C<sub>10</sub>H<sub>8</sub>N<sub>2</sub>O<sub>4</sub> (C2/c) by r2SCAN + SOC => r²SCAN energy gap with spin-orbit interaction 2.77 eV
Y<sub>6</sub>VO<sub>12</sub> (R-3) by r²SCAN => density of electronic states at ε<sub>F</sub> 0.45 per eV per atom
Pa2SeBr8 (C2/m) by r2SCAN+rVV10 => density of states effective mass of holes 2.9 m0, valence band effective density of states N<sub>v</sub> at 300 K 1.3e+20 cm⁻³, energy separation ΔE to the next valence band 0.35 eV
AcOAt (P4/nmm) by r2SCAN+rVV10 shifted to the HSE06 gap => zero-frequency electronic refractive index 2.20, optical permittivity ε<sub>opt</sub> 4.82, refractive index at a wavelength of 589 nm 2.27, optical birefringence (λ → ∞) 0.065, Δn(589 nm) 0.076, Abbe value 21
BaAu<sub>2</sub>In<sub>3</sub> (C2/m) by r²SCAN => minimum Au–In interatomic distance 2.74 angstrom, minimum Ba–Au interatomic distance 3.46 angstrom
Li<sub>2</sub>PbSiSe<sub>4</sub> (Cm) by r²SCAN => energy separation ΔE to the next valence band 0.19 eV
ordered Hf<sub>0.9375</sub>Zr<sub>0.0625</sub> (P-6m2) by r²SCAN => density of electronic states at ε<sub>F</sub> 0.62 per eV per atom
Rb<sub>6</sub>SnCl<sub>8</sub> (R-3) by r2SCAN + SOC => spin splitting ΔE<sub>VB</sub> 0.00 meV, VB spin-splitting coefficient α 0.00 eV Å, energy separation of the spin-split conduction bands 0.00 meV, spin-splitting parameter α of the conduction band 0.00 eV Å
WRh<sub>5</sub>Pt<sub>6</sub> (Immm) by r²SCAN => optical reflectivity R at 450 nm 72 %, optical reflectivity R at 550 nm 74 %, optical reflectivity R at 633 nm 74 %, optical reflectivity R at 650 nm 75 %
PbCuF<sub>4</sub> (I4/mcm) by r2SCAN+U => magnetic moment 0.00 μ_B/atom
FeAsO4 (P3121) by HSE06 => computed VBM–CBM gap 4.45 eV
CuPd<sub>3</sub>O<sub>6</sub> (Cmmm) by HSE06 => computed VBM–CBM gap 0.70 eV
Mg<sub>3</sub>Bi (I4/mmm) by r²SCAN => number of electrons in occupied 6s states per Bi atom 1.9, barycentre of the filled part of the Bi 6s band referenced to the Fermi energy -11.50 eV, number of electrons in occupied 6p states per Bi atom 4.5, barycentre of the filled part of the Bi 6p band referenced to the Fermi energy -3.36 eV
Zr<sub>5</sub>N<sub>2</sub> (C2/c) by r²SCAN => elastic tensor component C<sub>46</sub> 2.6 GPa
BaMg<sub>3</sub>Ir (Pm-3m) by r²SCAN => rigidity modulus 20.0 GPa, elastic modulus 52.8 GPa, Poisson's ratio ν 0.32, mass per unit volume 4.95 g/cc, B 49.0 GPa, A^U 2.6
LaNi<sub>4</sub>Al<sub>8</sub> (I4/mmm) by r²SCAN => minimum Ni–Al interatomic distance 2.52 angstrom, minimum La–Al interatomic distance 3.01 angstrom